First-principles data

transition-state theory on optB88-vdW//r2SCAN+rVV10 run on pristine Mo(110), reaction SiH2(NEt2)2 → SiH(NEt2)2* + H* (SiH2(NEt2)2 = bis(diethylamino)silane) at a full inhibitor layer of (dimethylamino)trimethylsilane (bound by SiMe3(NMe2) → SiC5H14N* + ½ H2; 2.0 per nm²), less one molecule per cell,, lateral cell area 1.54 nm², under 10 Pa of gas (remark: not checked against measurements; assumes that the H is carried off; with estimated vibrations) finished: log10 of the net rate per site in s⁻¹, ignoring competing reactions (150 °C) = 4.3, log10 of the net rate per site in s⁻¹, ignoring competing reactions (250 °C) = 4.2, log10 of the net rate per site in s⁻¹, ignoring competing reactions (350 °C) = 4.2
transition-state theory on rev-vdW-DF2//r2SCAN+rVV10 run on a-Al2O3 with an OH site density of 7.2 sites/nm², reaction O-[C3H9Si]* + WCl5 → O-WCl4* + [C3H9Si]Cl at a full inhibitor layer of (dimethylamino)trimethylsilane (bound by SiMe3(NMe2) + H* → SiC3H9* + C2H7N; 2.7 per nm²), lateral cell area 1.11 nm², under 10 Pa of gas (remark: not checked against measurements; one patch of a glass that a learned potential made; the slab has a lower form; with estimated vibrations) finished: log10 of the net rate per site in s⁻¹, ignoring competing reactions (250 °C) = -9.7, log10 of the net rate per site in s⁻¹, ignoring competing reactions (400 °C) = -7.9, log10 of the net rate per site in s⁻¹, ignoring competing reactions (550 °C) = -6.8
transition-state theory on HSE06-D3(BJ)//r2SCAN+rVV10 run on amorphous Si3N4 surface with 4.3 NH2 nm⁻² and 4.3 NH nm⁻², reaction Mo(CO)6 → MoC6O6(NH2)* (in which the surface's Si-N bond parts, with what it took from the surface in brackets) at a full inhibitor layer of trichloro(propyl)silane (bound by Si(nPr)Cl3 + H* → SiC3H7Cl2* + HCl; 2.6 per nm²), less one molecule per cell,, lateral cell area 1.16 nm², under 10 Pa of gas (remark: not checked against measurements; from a constrained structure, not a true saddle; its edge-sharing tetrahedra may be unusually reactive; one patch of a glass that a learned potential made; the product can fall back, so it assumes a further step that takes 1 s; the slab has a lower form; with estimated vibrations) finished: log10 of the net rate per site in s⁻¹, ignoring competing reactions (150 °C) = -18.6, log10 of the net rate per site in s⁻¹, ignoring competing reactions (250 °C) = -16.0, log10 of the net rate per site in s⁻¹, ignoring competing reactions (350 °C) = -15.5
transition-state theory on r2SCAN+rVV10 run on a-HfO2 with an OH site density of 6.7 sites/nm², reaction [C2H5S]* + Hf(NMe2)4 → NMe2* + [C2H5S]Hf(NMe2)3 (Hf(NMe2)4 = tetrakis(dimethylamido)hafnium) at a full inhibitor layer of ethanethiol (bound by EtSH + OH* → C2H5S* + H2O; 3.3 per nm²), lateral cell area 1.19 nm², under 10 Pa of gas (remark: not checked against measurements; from a constrained structure, not a true saddle; in the adsorbed product the ligand only bridges to the surface; one patch of a glass that a learned potential made; the products lie above the transition state; with estimated vibrations) finished: log10 of the net rate per site in s⁻¹, ignoring competing reactions (150 °C) = -8.3, log10 of the net rate per site in s⁻¹, ignoring competing reactions (250 °C) = -8.2, log10 of the net rate per site in s⁻¹, ignoring competing reactions (350 °C) = -8.1
transition-state theory on optB88-vdW//r2SCAN+rVV10 run on a-Ta2O5 with an OH site density of 4.7 sites/nm², reaction [C5H13O2Si]* + Ru(tmm)(CO)3 → [C5H13O2Si]Ru(tmm)(CO)2* + CO (Ru(tmm)(CO)3 = tricarbonyl(trimethylenemethane)ruthenium) at a full inhibitor layer of trimethoxy(propyl)silane (bound by Si(nPr)(OMe)3 + H* → SiC5H13O2* + CH4O; 1.6 per nm²), less one molecule per cell,, lateral cell area 1.27 nm², under 10 Pa of gas (remark: not checked against measurements; an unconfirmed saddle; one patch of a glass that a learned potential made; the slab has a lower form; with estimated vibrations) finished: log10 of the net rate per site in s⁻¹, ignoring competing reactions (150 °C) = -14.7, log10 of the net rate per site in s⁻¹, ignoring competing reactions (250 °C) = -12.0, log10 of the net rate per site in s⁻¹, ignoring competing reactions (350 °C) = -10.2
transition-state theory on rev-vdW-DF2//r2SCAN+rVV10 run on a-SiO2 with an OH site density of 4.1 sites/nm², reaction O-H* + MoCl5 → O-MoCl4* + HCl at a full inhibitor layer of tris(dimethylamino)(methyl)silane (bound by SiMe(NMe2)3 + H* → SiC5H15N2* + C2H7N; 1.4 per nm²), less one molecule per cell,, lateral cell area 1.45 nm², under 10 Pa of gas (remark: not checked against measurements; one patch of a glass that a learned potential made; the slab has a lower form; with estimated vibrations) finished: log10 of the net rate per site in s⁻¹, ignoring competing reactions (250 °C) = 2.4, log10 of the net rate per site in s⁻¹, ignoring competing reactions (400 °C) = 1.6, log10 of the net rate per site in s⁻¹, ignoring competing reactions (550 °C) = 1.1
transition-state theory on rev-vdW-DF2//r2SCAN+rVV10 run on bare Co(0001), reaction Ru(tmm)(CO)3 → Ru(tmm)(CO)2* + CO* (Ru(tmm)(CO)3 = tricarbonyl(trimethylenemethane)ruthenium) at a full inhibitor layer of acetylacetone (enol) (bound by Hacac → C5H7O2* + ½ H2; 2.7 per nm²), 1.47 nm² cell, gas at 10 Pa (remark: not checked against measurements; from a constrained structure, not a true saddle; the inhibitors move aside, over an unknown barrier; the product can fall back, so it assumes a further step that takes 1 s; with estimated vibrations) finished: log10 of the net rate per site in s⁻¹, ignoring competing reactions (150 °C) = -17.6, log10 of the net rate per site in s⁻¹, ignoring competing reactions (250 °C) = -14.5, log10 of the net rate per site in s⁻¹, ignoring competing reactions (350 °C) = -14.0
transition-state theory on rev-vdW-DF2//r2SCAN+rVV10 run on pristine W(110), reaction Zr(NMe2)4 → C8H23N4Zr* + H* (by C-H scission; Zr(NMe2)4 = tetrakis(dimethylamido)zirconium) at a full inhibitor layer of bis(dimethylamino)dimethylsilane (bound by SiMe2(NMe2)2 → SiC4H12N* + C2H6N*; 1.3 per nm²), less one molecule per cell,, lateral cell area 1.48 nm², under 10 Pa of gas (remark: not checked against measurements; its electronic state is in doubt; with estimated vibrations) finished: log10 of the net rate per site in s⁻¹, ignoring competing reactions (150 °C) = 4.2, log10 of the net rate per site in s⁻¹, ignoring competing reactions (250 °C) = 4.1, log10 of the net rate per site in s⁻¹, ignoring competing reactions (350 °C) = 4.1
transition-state theory on optB88-vdW//r2SCAN+rVV10 run on hydroxylated monoclinic ZrO2(-111), with 4.5 bridging OH per nm², reaction [C4H10O3P]H* + HfCl4 → [C4H10O3P]HfCl3* + HCl at a full inhibitor layer of butylphosphonic acid (bound by BuPO3H2 + OH* → PC4H10O3* + H2O; 4.5 per nm²), 1.33 nm² cell, gas at 10 Pa (remark: not checked against measurements; a chelated product may be lower; an unconfirmed saddle; the reference layer relaxed to a lower form; with estimated vibrations) finished: log10 of the net rate per site in s⁻¹, ignoring competing reactions (150 °C) = -3.5, log10 of the net rate per site in s⁻¹, ignoring competing reactions (250 °C) = -1.1, log10 of the net rate per site in s⁻¹, ignoring competing reactions (350 °C) = -0.9
transition-state theory on r2SCAN+rVV10 run on bare TiN(100), reaction Ru(chd)(CO)3 → C9H7O3Ru* + H* (by C-H scission, on the surface's metal atoms; Ru(chd)(CO)3 = tricarbonyl(1,3-cyclohexadiene)ruthenium) at a full inhibitor layer of butylphosphonic acid (bound by BuPO3H2 → PC4H10O3* + ½ H2; 5.6 per nm²), 1.78 nm² cell, gas at 10 Pa (remark: not checked against measurements; a surface atom is drawn up, over an unknown barrier; from a constrained structure, not a true saddle; its electronic state is in doubt; the final products' energy is unknown; with estimated vibrations) finished: log10 of the net rate per site in s⁻¹, ignoring competing reactions (150 °C) = -112.1, log10 of the net rate per site in s⁻¹, ignoring competing reactions (250 °C) = -91.0, log10 of the net rate per site in s⁻¹, ignoring competing reactions (350 °C) = -76.7
transition-state theory on rev-vdW-DF2//r2SCAN+rVV10 run on model of the native oxide film on cobalt, wurtzite CoO(0001) with bridging OH at a surface density of 5.7 nm⁻², reaction O-H* + hexyne → O-(hexyne·H)* (hexyne = 3-hexyne), lateral cell area 1.40 nm², under 10 Pa of gas (remark: this method missed its lab check on sticking probabilities; a lower path may exist; this method nearly closes the oxide's gap) finished: log10 of the net rate per site in s⁻¹, ignoring competing reactions (150 °C) = 1.3, log10 of the net rate per site in s⁻¹, ignoring competing reactions (250 °C) = 0.7, log10 of the net rate per site in s⁻¹, ignoring competing reactions (350 °C) = -0.3, log10 of the net rate per site in s⁻¹, ignoring competing reactions (450 °C) = -2.1
transition-state theory on HSE06-D3(BJ)//r2SCAN+rVV10 run on unpassivated, adsorbate-free p(2x2) Ge(100) with asymmetric surface dimers, reaction PH3 → PH2* + H*, lateral cell area 1.28 nm², under 10 Pa of gas (remark: r2SCAN+rVV10 missed its lab check on sticking probabilities; a by-product's leaving isn't counted; a lower path may exist; the product can fall back, so it assumes a further step that takes 1 s) finished: log10 of the net rate per site in s⁻¹, ignoring competing reactions (150 °C) = 3.6, log10 of the net rate per site in s⁻¹, ignoring competing reactions (250 °C) = 1.9, log10 of the net rate per site in s⁻¹, ignoring competing reactions (350 °C) = -0.1, log10 of the net rate per site in s⁻¹, ignoring competing reactions (450 °C) = -1.6
transition-state theory on HSE06-D3(BJ)//r2SCAN+rVV10 run on amorphous WO3 with 4.1 OH/nm² (model of the native oxide on W), reaction O-H* + MoCl5 → O-MoCl4* + HCl at a full inhibitor layer of (dimethylamino)trimethylsilane (bound by SiMe3(NMe2) + H* → SiC3H9* + C2H7N; 2.7 per nm²), less one molecule per cell,, lateral cell area 1.46 nm², under 10 Pa of gas (remark: not checked against measurements; a product has no bond to the surface, and might desorb; a surface atom is drawn up, over an unknown barrier; from a constrained structure, not a true saddle; its electronic state is in doubt; may be too low, as electrons probably enter the slab's coarsely sampled conduction band; one patch of a glass that a learned potential made; with estimated vibrations) finished: log10 of the net rate per site in s⁻¹, ignoring competing reactions (250 °C) = -6.9, log10 of the net rate per site in s⁻¹, ignoring competing reactions (400 °C) = -5.5, log10 of the net rate per site in s⁻¹, ignoring competing reactions (550 °C) = -4.5
transition-state theory on r2SCAN+rVV10 run on pristine Ru(0001), reaction HfI4 → HfI3* + I* at a full inhibitor layer of ethanol (bound by EtOH → C2H5O* + ½ H2; 5.7 per nm²), lateral cell area 1.57 nm², under 10 Pa of gas (remark: not checked against measurements; a product has no bond to the surface, and might desorb; from a constrained structure, not a true saddle; includes a rearrangement of the surface; other bonds change too; the inhibitors move aside, over an unknown barrier; the top may be a constrained point on the way into the layer; with estimated vibrations) finished: log10 of the net rate per site in s⁻¹, ignoring competing reactions (150 °C) = -7.8, log10 of the net rate per site in s⁻¹, ignoring competing reactions (250 °C) = -6.5, log10 of the net rate per site in s⁻¹, ignoring competing reactions (350 °C) = -5.5
transition-state theory on r2SCAN+rVV10 run on bare Cu(111), reaction Hf(NMe2)4 → Hf(NMe2)3* + NMe2* (Hf(NMe2)4 = tetrakis(dimethylamido)hafnium) at a full inhibitor layer of acetylacetone (enol) (bound by Hacac → C5H7O2* + ½ H2; 2.7 per nm²), less one molecule per cell,, 1.48 nm² cell, gas at 10 Pa (remark: not checked against measurements; the inhibitors move aside, over an unknown barrier; the product can fall back, so it assumes a further step that takes 1 s; with estimated vibrations) finished: log10 of the net rate per site in s⁻¹, ignoring competing reactions (150 °C) = -16.2, log10 of the net rate per site in s⁻¹, ignoring competing reactions (250 °C) = -16.7, log10 of the net rate per site in s⁻¹, ignoring competing reactions (350 °C) = -16.9